Relaxed structures from a DFT study of EtOH adsorbed on Si(111), with one OH on each top Si atom

They can include metastable forms and reference structures, such as a clean host or a free molecule. Learned potentials proposed many of the starting structures, and made any amorphous part.

A slab (C2H24O10Si54), relaxed in r2SCAN+rVV10 with the first 27 atoms held:
90
Lattice="11.531 0 0 -5.7655 9.9862 0 0 0 32" pbc="T T F"
H 1.922 1.11 5
H 5.765 1.11 5
H 9.609 1.11 5
H 0 4.439 5
H 3.844 4.439 5
H 7.687 4.439 5
H -1.922 7.768 5
H 1.922 7.768 5
H 5.765 7.768 5
Si 1.922 1.11 6.495
Si 5.766 1.11 6.495
Si 9.609 1.11 6.495
Si 0 4.438 6.495
Si 3.844 4.438 6.495
Si 7.687 4.438 6.495
Si -1.922 7.767 6.495
Si 1.922 7.767 6.495
Si 5.766 7.767 6.495
Si 0 0 7.28
Si 3.844 0 7.28
Si 7.687 0 7.28
Si -1.922 3.329 7.28
Si 1.922 3.329 7.28
Si 5.766 3.329 7.28
Si -3.844 6.657 7.28
Si 0 6.657 7.28
Si 3.844 6.657 7.28
Si 7.686 0.008 9.635
Si 1.931 3.33 9.629
Si 5.772 3.333 9.635
Si 9.605 3.322 9.626
Si 0.011 6.657 9.618
Si 3.847 6.66 9.634
Si 7.678 6.659 9.631
Si -1.927 9.985 9.62
Si 5.76 9.985 9.628
Si 0.005 2.221 10.397
Si 3.854 2.212 10.406
Si 7.687 2.224 10.449
Si -1.916 5.549 10.372
Si 1.927 5.549 10.42
Si 5.762 5.548 10.444
Si -3.847 8.88 10.412
Si -0.006 8.875 10.393
Si 3.838 8.878 10.425
Si 0.016 2.194 12.743
Si -1.89 5.528 12.708
Si -0.018 8.848 12.736
Si 3.866 2.195 12.753
Si 7.692 2.2 12.823
Si 1.925 5.537 12.777
Si 5.75 5.531 12.815
Si -3.858 8.859 12.765
Si 3.825 8.855 12.784
Si 1.943 1.092 13.531
Si 0.011 4.402 13.527
Si 7.726 4.453 13.509
Si -1.94 7.725 13.514
Si 5.766 1.05 13.565
Si 9.641 1.085 13.554
Si 3.815 4.397 13.57
Si 1.887 7.753 13.555
Si 5.754 7.757 13.57
O 5.767 0.832 15.213
O 1.947 1.032 15.202
O 9.726 0.984 15.221
O -0.01 4.285 15.195
O 3.659 4.333 15.216
O 7.854 4.513 15.203
O -1.986 7.533 15.179
O 1.787 7.706 15.218
O 5.777 7.719 15.236
H 8.216 5.351 15.525
H 2.038 1.894 15.624
H 1.522 8.541 15.622
H 9.986 1.801 15.662
H 4.44 3.97 15.688
H 0.277 5.078 15.663
H -2.09 8.35 15.68
H 5.558 8.556 15.661
H 5.806 1.644 15.758
H 6.613 3.777 16.089
O 5.841 3.297 16.474
H 4.668 5.483 17.546
H 6.416 5.686 17.665
C 5.748 3.64 17.868
C 5.563 5.13 18.061
H 4.892 3.083 18.252
H 6.643 3.28 18.385
H 5.471 5.363 19.124

A slab (C2H24O10Si54), relaxed in r2SCAN+rVV10 with the first 27 atoms held:
90
Lattice="11.531 0 0 -5.7655 9.9862 0 0 0 32" pbc="T T F"
H 1.922 1.11 5
H 5.765 1.11 5
H 9.609 1.11 5
H 0 4.439 5
H 3.844 4.439 5
H 7.687 4.439 5
H -1.922 7.768 5
H 1.922 7.768 5
H 5.765 7.768 5
Si 1.922 1.11 6.495
Si 5.766 1.11 6.495
Si 9.609 1.11 6.495
Si 0 4.438 6.495
Si 3.844 4.438 6.495
Si 7.687 4.438 6.495
Si -1.922 7.767 6.495
Si 1.922 7.767 6.495
Si 5.766 7.767 6.495
Si 0 0 7.28
Si 3.844 0 7.28
Si 7.687 0 7.28
Si -1.922 3.329 7.28
Si 1.922 3.329 7.28
Si 5.766 3.329 7.28
Si -3.844 6.657 7.28
Si 0 6.657 7.28
Si 3.844 6.657 7.28
Si 3.854 0.008 9.616
Si 11.525 0.005 9.622
Si -1.921 3.337 9.628
Si 1.924 3.333 9.632
Si 5.755 3.339 9.635
Si -0.003 6.646 9.636
Si 7.689 6.643 9.631
Si 3.847 6.657 9.639
Si 1.922 9.981 9.618
Si 0 2.223 10.406
Si 3.84 2.216 10.427
Si 7.684 2.218 10.372
Si 1.926 5.549 10.434
Si -3.835 8.876 10.352
Si 0.001 8.871 10.395
Si 3.842 8.88 10.418
Si -1.924 5.545 10.457
Si 5.767 5.555 10.457
Si 7.677 2.194 12.704
Si 0.004 8.846 12.739
Si -3.809 8.856 12.678
Si -0.007 2.196 12.757
Si 3.842 2.196 12.787
Si -1.931 5.513 12.834
Si 1.935 5.524 12.795
Si 5.77 5.542 12.837
Si 3.835 8.87 12.775
Si 1.907 1.054 13.509
Si 5.78 1.069 13.518
Si 9.586 1.106 13.532
Si -1.917 7.752 13.539
Si 5.801 7.811 13.501
Si 0.017 4.399 13.563
Si 3.849 4.402 13.597
Si 7.674 4.363 13.586
Si 1.917 7.744 13.553
O 1.828 0.809 15.172
O 5.844 0.943 15.186
O 9.533 1.07 15.2
O 7.648 4.078 15.225
O 0.057 4.237 15.225
O 3.843 4.29 15.248
O 1.873 7.688 15.22
O -1.941 7.763 15.206
O 5.917 7.955 15.184
H 6.337 8.777 15.474
H 6.027 1.774 15.639
H 9.371 1.928 15.61
H 1.806 8.549 15.648
H -1.826 8.632 15.607
H 1.697 1.607 15.695
H 4.524 4.823 15.713
H 0.187 5.056 15.716
H 7.132 4.693 15.784
H 5.89 6.569 16.11
O 5.821 5.674 16.522
H 3.332 6.085 17.475
H 4.223 7.604 17.579
C 5.434 5.847 17.897
C 4.129 6.605 18.009
H 5.345 4.841 18.31
H 6.24 6.361 18.432
H 3.84 6.707 19.057

A slab (C2H24O10Si54), relaxed in r2SCAN+rVV10 with the first 27 atoms held:
90
Lattice="11.531 0 0 -5.7655 9.9862 0 0 0 32" pbc="T T F"
H 1.922 1.11 5
H 5.765 1.11 5
H 9.609 1.11 5
H 0 4.439 5
H 3.844 4.439 5
H 7.687 4.439 5
H -1.922 7.768 5
H 1.922 7.768 5
H 5.765 7.768 5
Si 1.922 1.11 6.495
Si 5.766 1.11 6.495
Si 9.609 1.11 6.495
Si 0 4.438 6.495
Si 3.844 4.438 6.495
Si 7.687 4.438 6.495
Si -1.922 7.767 6.495
Si 1.922 7.767 6.495
Si 5.766 7.767 6.495
Si 0 0 7.28
Si 3.844 0 7.28
Si 7.687 0 7.28
Si -1.922 3.329 7.28
Si 1.922 3.329 7.28
Si 5.766 3.329 7.28
Si -3.844 6.657 7.28
Si 0 6.657 7.28
Si 3.844 6.657 7.28
Si 3.845 0.008 9.634
Si 7.694 0.001 9.619
Si 1.926 3.322 9.626
Si 5.761 3.333 9.635
Si 9.601 3.331 9.63
Si -3.844 6.66 9.635
Si -0.011 6.653 9.619
Si 3.854 6.658 9.631
Si -5.758 9.984 9.628
Si -0.003 2.22 10.396
Si 3.845 2.224 10.446
Si 7.679 2.214 10.41
Si -1.927 5.547 10.43
Si 1.917 5.549 10.375
Si 5.774 5.547 10.441
Si -3.835 8.878 10.429
Si 0.008 8.872 10.383
Si 3.849 8.88 10.408
Si -0.016 2.191 12.741
Si 1.89 5.525 12.713
Si 0.019 8.837 12.721
Si 3.841 2.2 12.82
Si 7.665 2.193 12.759
Si -1.931 5.53 12.792
Si 5.784 5.532 12.809
Si -3.823 8.856 12.79
Si 3.859 8.858 12.76
Si 5.765 1.035 13.549
Si 9.59 1.088 13.53
Si -0.009 4.395 13.531
Si 3.812 4.454 13.505
Si 1.943 7.725 13.511
Si 1.894 1.09 13.555
Si 7.708 4.392 13.59
Si -1.883 7.752 13.557
Si 5.778 7.756 13.566
O 5.756 0.819 15.198
O 1.812 1.01 15.226
O 9.589 1.02 15.201
O 0.023 4.259 15.199
O 7.87 4.343 15.235
O 3.704 4.527 15.2
O 1.988 7.547 15.177
O -1.765 7.734 15.219
O 5.741 7.709 15.23
H 3.403 5.387 15.522
H 9.506 1.881 15.628
H -1.447 8.562 15.598
H 5.718 1.657 15.71
H 1.521 1.824 15.65
H 7.116 3.993 15.75
H -0.245 5.05 15.679
H 2.115 8.367 15.668
H 5.978 8.534 15.668
H 4.915 3.746 16.072
O 5.657 3.23 16.472
H 3.963 1.468 17.594
H 3.234 3.074 17.711
C 5.384 3.067 17.874
C 4.028 2.433 18.099
H 6.185 2.436 18.262
H 5.453 4.042 18.367
H 3.851 2.282 19.166

A slab (C2H24O10Si54), relaxed in r2SCAN+rVV10 with the first 27 atoms held:
90
Lattice="11.531 0 0 -5.7655 9.9862 0 0 0 32" pbc="T T F"
H 1.922 1.11 5
H 5.765 1.11 5
H 9.609 1.11 5
H 0 4.439 5
H 3.844 4.439 5
H 7.687 4.439 5
H -1.922 7.768 5
H 1.922 7.768 5
H 5.765 7.768 5
Si 1.922 1.11 6.495
Si 5.766 1.11 6.495
Si 9.609 1.11 6.495
Si 0 4.438 6.495
Si 3.844 4.438 6.495
Si 7.687 4.438 6.495
Si -1.922 7.767 6.495
Si 1.922 7.767 6.495
Si 5.766 7.767 6.495
Si 0 0 7.28
Si 3.844 0 7.28
Si 7.687 0 7.28
Si -1.922 3.329 7.28
Si 1.922 3.329 7.28
Si 5.766 3.329 7.28
Si -3.844 6.657 7.28
Si 0 6.657 7.28
Si 3.844 6.657 7.28
Si 0.006 0 9.624
Si 3.838 0.004 9.629
Si 7.691 0.009 9.617
Si 1.921 3.325 9.634
Si 5.758 3.325 9.637
Si 9.604 3.331 9.633
Si 3.851 6.643 9.63
Si 0.009 6.657 9.62
Si 7.683 6.654 9.632
Si -0.006 2.217 10.414
Si 3.838 2.216 10.441
Si 7.682 2.22 10.424
Si 1.923 5.546 10.419
Si 5.772 5.539 10.445
Si -1.914 5.557 10.406
Si -3.843 8.871 10.42
Si 0.007 8.88 10.377
Si 3.846 8.871 10.374
Si 0.025 8.879 12.712
Si 3.869 8.882 12.708
Si -0.001 2.219 12.767
Si 3.844 2.221 12.807
Si 7.681 2.212 12.783
Si 5.763 5.545 12.816
Si -1.904 5.578 12.759
Si 1.916 5.561 12.775
Si -3.828 8.875 12.777
Si 9.614 1.096 13.533
Si -0.009 4.44 13.541
Si 7.725 4.447 13.52
Si -1.878 7.794 13.544
Si 1.958 7.799 13.511
Si 5.772 7.785 13.548
Si 1.915 1.106 13.559
Si 5.761 1.072 13.562
Si 3.813 4.448 13.579
O 5.744 0.843 15.206
O 1.917 1.11 15.23
O 9.672 1.058 15.203
O -0.145 4.471 15.209
O 3.677 4.518 15.229
O 7.803 4.464 15.216
O -1.767 7.789 15.207
O 2.11 7.933 15.175
O 5.771 7.909 15.214
H 9.045 0.442 15.599
H 1.223 0.568 15.624
H 8.703 4.442 15.566
H 4.957 7.608 15.633
H -1.631 8.665 15.589
H 0.536 3.978 15.679
H 4.388 4.049 15.717
H 1.361 7.605 15.684
H 5.718 1.653 15.757
H 6.558 3.72 16.081
O 5.769 3.282 16.483
H 6.411 5.64 17.639
H 4.653 5.441 17.691
C 5.754 3.6 17.885
C 5.596 5.088 18.111
H 4.917 3.042 18.306
H 6.674 3.226 18.345
H 5.605 5.312 19.179

A slab (C2H24O10Si54), relaxed in r2SCAN+rVV10 with the first 27 atoms held:
90
Lattice="11.531 0 0 -5.7655 9.9862 0 0 0 32" pbc="T T F"
H 1.922 1.11 5
H 5.765 1.11 5
H 9.609 1.11 5
H 0 4.439 5
H 3.844 4.439 5
H 7.687 4.439 5
H -1.922 7.768 5
H 1.922 7.768 5
H 5.765 7.768 5
Si 1.922 1.11 6.495
Si 5.766 1.11 6.495
Si 9.609 1.11 6.495
Si 0 4.438 6.495
Si 3.844 4.438 6.495
Si 7.687 4.438 6.495
Si -1.922 7.767 6.495
Si 1.922 7.767 6.495
Si 5.766 7.767 6.495
Si 0 0 7.28
Si 3.844 0 7.28
Si 7.687 0 7.28
Si -1.922 3.329 7.28
Si 1.922 3.329 7.28
Si 5.766 3.329 7.28
Si -3.844 6.657 7.28
Si 0 6.657 7.28
Si 3.844 6.657 7.28
Si -0.002 0.005 9.625
Si 3.841 0.009 9.628
Si -1.911 3.339 9.627
Si 1.928 3.333 9.633
Si 5.764 3.335 9.627
Si -3.837 6.655 9.634
Si -0.006 6.651 9.64
Si 3.846 6.652 9.631
Si 1.912 9.974 9.612
Si 0.007 2.222 10.417
Si 3.849 2.225 10.43
Si 7.696 2.211 10.351
Si 1.925 5.55 10.432
Si 5.774 5.551 10.429
Si -3.846 8.879 10.402
Si -0.011 8.875 10.41
Si 3.837 8.877 10.386
Si -1.926 5.546 10.463
Si 7.705 2.177 12.675
Si -3.857 8.859 12.749
Si 3.816 8.851 12.727
Si 0.012 2.195 12.774
Si 3.863 2.21 12.791
Si -1.936 5.514 12.843
Si 1.934 5.525 12.794
Si 5.782 5.534 12.792
Si -0.025 8.851 12.762
Si 1.941 1.078 13.542
Si 5.807 1.086 13.519
Si 9.609 1.073 13.505
Si 1.897 7.749 13.541
Si 5.736 7.77 13.522
Si 7.667 4.338 13.557
Si 0.016 4.404 13.569
Si 3.87 4.426 13.584
Si -1.951 7.752 13.563
O 1.963 0.937 15.21
O 5.944 1.045 15.187
O 9.581 0.955 15.177
O 7.6 3.997 15.185
O 0.06 4.274 15.237
O 3.92 4.355 15.249
O 1.873 7.698 15.21
O -1.984 7.752 15.235
O 5.658 7.775 15.19
H 6.332 1.855 15.542
H 9.591 1.801 15.637
H -2.127 8.623 15.623
H 1.721 8.552 15.631
H 5.361 8.611 15.568
H 2.015 1.774 15.685
H 0.263 5.094 15.699
H 4.381 5.08 15.693
H 7.08 4.574 15.785
H 7.237 7.042 16.804
O 6.172 5.348 17.033
H -2.659 5.232 17.307
C 7.051 6.34 17.613
H 5.993 4.679 17.703
C -3.193 5.729 18.118
H 6.513 6.865 18.409
H -2.546 6.511 18.52
H 8.152 5.006 18.917
